Simulation summary

Within GGA-PBEsol, K6OTe2 (space group Fm-3m) is found to have a volume per atom of 32.8 Å³ per atom.
Within PET-OMAD-S (machine-learned potential), AgZn₄Al₂ (space group No. 12) is found to have a G_Hill of 18.76 GPa, a Hill-averaged Young's modulus of 51.96 GPa, a Poisson's ratio (Hill) of 0.385, an isotropic aggregate VP of 3.955 km/s, an aggregate shear-wave velocity VS of 1.711 km/s and a Debye temperature (elastic) of 230.0 K.
Within rVV10, TiPtTe₄ (space group No. 164) (remark: without LO-TO splitting) is found to have a highest phonon wavenumber at q = 0 (without LO–TO splitting) of 241 cm-1.
Within r²SCAN, PbGaAlS₄ (space group No. 125) (remark: without LO-TO splitting) is found to have a highest phonon wavenumber at q = 0 (without LO–TO splitting) of 480 cm-1.